Computed values

non-crystalline ZrSiO4, reaction Zr-O + H2O → Zr-OH + H-O of one molecule with one Zr-O bond, attack at Zr with 8 O nearest neighbors, breaking a typical 1.99 Å bond to O, which has 1 Si and 1 Zr as neighbors and a bond angle of 160° by r2SCAN on r2SCAN+rVV10 geometries (remark: barely checked against measurements; a learned potential made the glass; other bonds change too; probably about 0.2 eV too low, to judge by coupled cluster on molecules; the search is unsure in glasses with a metal; the attacked bond doesn't fully break; a higher saddle may lie on the way) → barrier height ΔE‡ relative to the infinitely separated molecule and glass 1.77 eV
clean Co(0001), ordered monolayer of the amine C6H7N (R-NH2 → RNH2*, R = phenyl), 4.76 × 10¹⁴ molecules/cm², 2 per cell by rev-vdW-DF2 (remark: not checked against measurements; uncertain by about 0.2 μB) → ΔM_spin of the FM slab upon adsorption -0.2 μB per molecule
clean W(110), O atom (in C6H15O3Si; bonded to C and Si) of reacted Si(OEt)4 (split into C6H15O3Si (on W) and C2H5O (on W)), surface coverage 0.88 nm⁻² by r2SCAN+rVV10 (remark: other products may be lower) → O–C bond length 1.43 Å, O–Si bond length 1.64 Å, height h above the top non-H atom of the adsorbate-free slab 3.7 Å
wurtzite AlN(0001) capacitor with short-circuited Al(110) electrodes, 8 cation layers thick, fcc Al strained to match the film, abrupt interfaces, single domain by TASK on r2SCAN+rVV10 geometries (remark: the same calculation in r2SCAN+rVV10 missed its lab check; includes any change in the interface's bonding) → electron barrier with polarization pointing away from the electrode minus that with it pointing toward the electrode -0.10 eV
dissociation of adsorbed SiClI3 into adsorbed SiI3 and adsorbed Cl on the Si-terminated (021) surface of C49-TiSi2 (indexed with a < c < b) by harmonic transition-state theory on RPBE//rev-vdW-DF2 (remark: the surface itself rearranges; an adsorbate has partly split; the path may rise further; only an estimate, as no saddle converged; further bonds break past the saddle) → log10 k_b (s⁻¹ per site, unit coverages) at 300 °C 2.4
α-AlF3(01-12) with one added AlF3 unit, reaction Al* + 3 F* + 2 Zn(C2H5)2(g) → AlF(C2H5)2(g) + 2 ZnF(C2H5)(g) at the added Al atom (originally bonded to 5 F), 1.92 nm² cell by HSE06-D3(BJ)//r2SCAN+rVV10 (remark: r2SCAN+rVV10 missed its lab check on which materials etch) → net reaction energy per atom removed 4.50 eV
elementary step SiCl2I2* + * → SiCl2I* + I* on TaSi2(10-12) with Si termination by harmonic transition-state theory on rev-vdW-DF2 (remark: this method missed its lab check on barriers) → decadic logarithm of the forward rate coefficient in s⁻¹ at 200 °C 11.3, decadic logarithm of the forward rate coefficient in s⁻¹ at 300 °C 11.5, decadic logarithm of the forward rate coefficient in s⁻¹ at 400 °C 11.7, log10 of the reactive uptake coefficient per gas-surface collision at T = 300 °C -0.9
isolated neutral Ga–Br atom pair, lowest electronic state found, relative to the separated-atom limit by scalar-relativistic ωB97M-V (remark: not checked against measurements) → interatomic potential at 0.25 Å 10987.3 eV, interatomic potential at 0.3 Å 7163.8 eV, interatomic potential at 0.35 Å 4749.1 eV, interatomic potential at 0.4 Å 3302.7 eV, interatomic potential at 0.45 Å 2372.1 eV, interatomic potential at 0.5 Å 1725.7 eV
aqueous SiH2F-H, before any attack on the bond shown by the dash by B3LYP-D4/C-PCM → silicon–hydrogen separation along the bond to the leaving group 1.477 Å
an isolated pair of neutral Cu and Sn atoms, lowest electronic state found, relative to the separate atoms by scalar-relativistic Hartree-Fock (remark: not checked against measurements) → interatomic potential at 0.3 Å 8996.6 eV, interatomic potential at 0.35 Å 6040.4 eV, interatomic potential at 0.4 Å 4224.1 eV, interatomic potential at 0.45 Å 3038.7 eV, interatomic potential at 0.5 Å 2165.5 eV, interatomic potential at 0.6 Å 1154.2 eV
gas-phase reaction IrF4 → IrF3 + F by ωB97M(2)//PBE0-D3(BJ) (remark: not checked against measurements) → enthalpy change for the reaction at 298 K 375.8 kJ mol⁻¹
a free-standing (112) film of 8 cation layers cut from tetragonal (P42/nmc) Hf0.5Zr0.5O2, indexed on a 3.6 × 3.6 × 5.2 Å cell, Hf and Zr in alternate planes, with 2 H2O taken up on each face per 37 Å² cell by one-shot HSE06 on r2SCAN+rVV10 orbitals and geometries (remark: the same calculation in r2SCAN+rVV10 missed its lab check; it may have no barrier to the lower form; only metastable) → surface energy (mean of both faces, relative to the crystal and free H2O at 0 K) 0.19 J/m^2
gas-phase reaction [Ga(NCO)3]2 → 2 Ga(NCO)3 by a collision-limit estimate on ωB97M(2)//PBE0-D3(BJ) (remark: not checked against measurements) → log₁₀ of the upper-bound high-pressure-limit rate coefficient in s⁻¹ at 200 °C 1.2, log₁₀ of the upper-bound high-pressure-limit rate coefficient in s⁻¹ at 300 °C 4.3, log₁₀ of the upper-bound high-pressure-limit rate coefficient in s⁻¹ at 400 °C 6.4
amorphous In-Zn oxide (In:Zn = 5:1), Zn atom (neighbours O at 1.89, 1.90 and 2.12 Å; nearest metal In at 2.88 Å; 1.79 Å from the defect) at an O vacancy (charge +1; the missing O was bonded to 1 In and 2 Zn; nearest metals Zn at 1.8 Å, In at 2.0 Å, Zn at 2.3 Å, In at 3.1 Å and In at 3.6 Å) by HSE06 on r2SCAN geometries (remark: not checked against measurements; a learned potential made the glass; it may ionize in a larger cell; the isotropic part lacks core polarization; this form is never the stable one in HSE06) → A_iso(⁶⁷Zn) 217 MHz, principal ⁶⁷Zn hyperfine coupling constant of smallest magnitude 206 MHz, ⁶⁷Zn hyperfine coupling A_yy (intermediate-magnitude principal value) 209 MHz, ⁶⁷Zn HFC tensor principal value of greatest magnitude 236 MHz
bilayer WS2 on monolayer MoS2 with the bottom-to-top stacking sequence AbA/CaC/AcA, anion positions in capital letters, lowest plane first, strained to remove the lattice mismatch by r2SCAN+rVV10 (remark: not checked against measurements) → Γ-point valence band edge referenced to the upper vacuum level -5.419 eV, layer-projected weight of the valence band maximum (VBM) on layer 1 from the bottom 17 %, layer-projected weight of the valence band maximum (VBM) on layer 2 from the bottom 60 %, layer-projected weight of the valence band maximum (VBM) on layer 3 from the bottom 23 %, CB edge position (K point) vs. top vacuum level -4.308 eV, CBM weight on layer 1 from the bottom 100 %
aqueous-phase reaction between H2O2 and Sn(OH)3(NHSn(OH)3) producing Sn(OH)3(OOH) and Sn(OH)3(NH2), undissociated species, c = 1 mol/L, pure H2O as implicit solvent only by PBE0-D3(BJ)/SMD//B3LYP-D4 (remark: checked against only a few measurements) → reaction free energy at 25 °C 2.9 kJ mol⁻¹